LuNiC2 (Amm2)
functional: r²SCAN
remark: not checked against measurements; the lattice has imaginary phonons at 295 K in one or more functionals
G/A (ballistic) across (001): 0.171 ×10¹⁵ S/m²
G/A (ballistic) across (100): 0.584 ×10¹⁵ S/m²
G/A (ballistic) across (010): 0.265 ×10¹⁵ S/m²
G/A (ballistic) across (110): 0.469 ×10¹⁵ S/m²
G/A (ballistic) across (101): 0.510 ×10¹⁵ S/m²
G/A (ballistic) across (011): 0.236 ×10¹⁵ S/m²

YWC2 (Pnma), r2SCAN structure, axes b < a < c
functional: r²SCAN
G/A (ballistic) across (111): 0.372 ×10¹⁵ S/m²

TiRuGe (Ima2, No. 46), geometry optimized at the r²SCAN level, axis convention c < a < b
functional: HSE
G/A (ballistic) across (001): 0.119 ×10¹⁵ S/m²
G/A (ballistic) across (100): 0.212 ×10¹⁵ S/m²
G/A (ballistic) across (010): 0.0828 ×10¹⁵ S/m²
G/A (ballistic) across (110): 0.196 ×10¹⁵ S/m²
G/A (ballistic) across (101): 0.174 ×10¹⁵ S/m²
G/A (ballistic) across (011): 0.116 ×10¹⁵ S/m²

Lu3NiGa5 (P-62m, No. 189), crystal structure from r2SCAN
functional: r2SCAN + SOC
G/A (ballistic) across (0001): 0.261 ×10¹⁵ S/m²
G/A (ballistic) across (10-10): 0.247 ×10¹⁵ S/m²
G/A (ballistic) across (11-20): 0.242 ×10¹⁵ S/m²
G/A (ballistic) across (10-11): 0.274 ×10¹⁵ S/m²

AuGa2 (Fm-3m), r2SCAN structure
functional: GGA-PBEsol
G/A (ballistic) across (001): 0.707 ×10¹⁵ S/m²
G/A (ballistic) across (110): 0.728 ×10¹⁵ S/m²
G/A (ballistic) across (111): 0.753 ×10¹⁵ S/m²

SrPtSi (P2_13, No. 198), crystal structure from r2SCAN
functional: LAK
G/A (ballistic) across (001): 0.173 ×10¹⁵ S/m²
G/A (ballistic) across (110): 0.186 ×10¹⁵ S/m²
G/A (ballistic) across (111): 0.193 ×10¹⁵ S/m²

CrB-type ZrPt, after r2SCAN structural relaxation, unit cell with a < c < b
functional: r²SCAN
remark: the lattice has imaginary phonons at 295 K in one or more functionals
G/A (ballistic) across (111): 0.470 ×10¹⁵ S/m²

LiIrB (Fddd, No. 70), structure optimized with r2SCAN, axes chosen so that c > b > a
functional: r²SCAN
G/A (ballistic) across (111): 0.139 ×10¹⁵ S/m²

LuSi (Cmcm, No. 63), geometry optimized at the r²SCAN level, axis convention c < a < b
functional: GGA-PBEsol
G/A (ballistic) across (001): 0.774 ×10¹⁵ S/m²
G/A (ballistic) across (100): 0.238 ×10¹⁵ S/m²
G/A (ballistic) across (010): 0.312 ×10¹⁵ S/m²
G/A (ballistic) across (110): 0.253 ×10¹⁵ S/m²
G/A (ballistic) across (101): 0.598 ×10¹⁵ S/m²
G/A (ballistic) across (011): 0.731 ×10¹⁵ S/m²

Mg4Ir7As6 (Im-3m, No. 229), crystal structure from r2SCAN
functional: GGA-PBEsol
G/A (ballistic) across (001): 0.291 ×10¹⁵ S/m²
G/A (ballistic) across (110): 0.310 ×10¹⁵ S/m²
G/A (ballistic) across (111): 0.320 ×10¹⁵ S/m²

Y3Os (Pnma, No. 62), geometry optimized at the r²SCAN level, axis convention c < a < b
functional: r²SCAN
G/A (ballistic) across (111): 0.234 ×10¹⁵ S/m²

Zr5Pt3 (P63/mcm), r2SCAN structure
functional: GGA-PBEsol
G/A (ballistic) across (0001): 0.644 ×10¹⁵ S/m²
G/A (ballistic) across (10-10): 0.339 ×10¹⁵ S/m²
G/A (ballistic) across (11-20): 0.344 ×10¹⁵ S/m²
G/A (ballistic) across (10-11): 0.580 ×10¹⁵ S/m²

fluorite-type PtAl2 (Fm-3m)
functional: r²SCAN
remark: not checked against measurements
G/A (ballistic) across (001): 0.926 ×10¹⁵ S/m²
G/A (ballistic) across (110): 0.898 ×10¹⁵ S/m²
G/A (ballistic) across (111): 0.928 ×10¹⁵ S/m²
orientation-averaged ballistic conductance per unit area: 0.917 ×10¹⁵ S/m²

cubic CuSe2, crystal structure from r2SCAN
functional: GGA-PBEsol
G/A (ballistic) across (001): 0.472 ×10¹⁵ S/m²
G/A (ballistic) across (110): 0.486 ×10¹⁵ S/m²
G/A (ballistic) across (111): 0.507 ×10¹⁵ S/m²

cubic Laves phase LaPt2, crystal structure from r2SCAN
functional: r²SCAN
G/A (ballistic) across (001): 0.279 ×10¹⁵ S/m²
G/A (ballistic) across (110): 0.293 ×10¹⁵ S/m²
G/A (ballistic) across (111): 0.300 ×10¹⁵ S/m²

beta-MoB (Cmcm)
functional: r²SCAN
remark: not checked against measurements
G/A (ballistic) across (111): 1.04 ×10¹⁵ S/m²
orientation-averaged ballistic conductance per unit area: 1.03 ×10¹⁵ S/m²

ZrTi2H4 (Fd-3m), r2SCAN structure
functional: r2SCAN + SOC
remark: its Fermi surface is small, so slight doping could change this greatly
G/A (ballistic) across (001): 0.0284 ×10¹⁵ S/m²
G/A (ballistic) across (110): 0.0291 ×10¹⁵ S/m²
G/A (ballistic) across (111): 0.0288 ×10¹⁵ S/m²

LiCaGe2 (Pnma), r2SCAN structure, axes b < a < c
functional: LAK
G/A (ballistic) across (001): 0.186 ×10¹⁵ S/m²
G/A (ballistic) across (100): 0.202 ×10¹⁵ S/m²
G/A (ballistic) across (010): 0.332 ×10¹⁵ S/m²
G/A (ballistic) across (110): 0.330 ×10¹⁵ S/m²
G/A (ballistic) across (101): 0.191 ×10¹⁵ S/m²
G/A (ballistic) across (011): 0.323 ×10¹⁵ S/m²

CrB-type NiB
functional: TASK
remark: not checked against measurements
G/A (ballistic) across (001): 0.859 ×10¹⁵ S/m²
G/A (ballistic) across (100): 0.596 ×10¹⁵ S/m²
G/A (ballistic) across (010): 0.724 ×10¹⁵ S/m²
G/A (ballistic) across (110): 0.619 ×10¹⁵ S/m²
G/A (ballistic) across (101): 0.694 ×10¹⁵ S/m²
G/A (ballistic) across (011): 0.809 ×10¹⁵ S/m²

WNiP2 (P6_3/mmc, No. 194), crystal structure from r2SCAN
functional: r2SCAN + SOC
G/A (ballistic) across (0001): 0.333 ×10¹⁵ S/m²
G/A (ballistic) across (10-10): 0.341 ×10¹⁵ S/m²
G/A (ballistic) across (11-20): 0.335 ×10¹⁵ S/m²
G/A (ballistic) across (10-11): 0.343 ×10¹⁵ S/m²

CaCdSn (P-62m), r2SCAN structure
functional: HSE
remark: its Fermi surface is small, so slight doping could change this greatly
G/A (ballistic) across (0001): 0.0318 ×10¹⁵ S/m²
G/A (ballistic) across (10-10): 0.0427 ×10¹⁵ S/m²
G/A (ballistic) across (11-20): 0.0434 ×10¹⁵ S/m²
G/A (ballistic) across (10-11): 0.0386 ×10¹⁵ S/m²

Pt5AlP (P4/mmm, No. 123), crystal structure from r2SCAN
functional: r²SCAN
G/A (ballistic) across (001): 0.211 ×10¹⁵ S/m²
G/A (ballistic) across (100): 0.173 ×10¹⁵ S/m²
G/A (ballistic) across (110): 0.175 ×10¹⁵ S/m²
G/A (ballistic) across (101): 0.188 ×10¹⁵ S/m²
G/A (ballistic) across (111): 0.180 ×10¹⁵ S/m²

LuAu3 (Pmmn, No. 59), after r2SCAN structural relaxation, unit cell with a < c < b
functional: HSE
G/A (ballistic) across (001): 0.408 ×10¹⁵ S/m²
G/A (ballistic) across (100): 0.568 ×10¹⁵ S/m²
G/A (ballistic) across (010): 0.596 ×10¹⁵ S/m²
G/A (ballistic) across (110): 0.564 ×10¹⁵ S/m²
G/A (ballistic) across (101): 0.521 ×10¹⁵ S/m²
G/A (ballistic) across (011): 0.532 ×10¹⁵ S/m²

C14 TaCr2, crystal structure from r2SCAN
functional: HSE
G/A (ballistic) across (0001): 0.650 ×10¹⁵ S/m²
G/A (ballistic) across (10-10): 0.526 ×10¹⁵ S/m²
G/A (ballistic) across (11-20): 0.538 ×10¹⁵ S/m²
G/A (ballistic) across (10-11): 0.552 ×10¹⁵ S/m²